Computed values

[r2SCAN+U] Li2V3O6 in P1: ΔH_f = -2.5 eV/atom
[DFT (r2SCAN)] FeRh2 in Cmmm: ΔH_f = -0.1 eV/atom
[DFT (r2SCAN)] barium monofluoride in R-3m: ΔH_f = -3.0 eV/atom
[DFT (r2SCAN)] Hf3GaC in Cmcm: ΔH_f = -0.8 eV/atom
[DFT (r2SCAN)] CeNi2Al3 in P6/mmm: ΔH_f = -0.6 eV/atom
[r2SCAN+U] Eu2NiMnO6 double perovskite: ΔH_f = -2.5 eV/atom
[r2SCAN+rVV10] C19H15NO4 in P-1: ΔH_f = -0.2 eV/atom
[DFT (r2SCAN)] Y2MgIn3 in Fmmm: ΔH_f = -0.5 eV/atom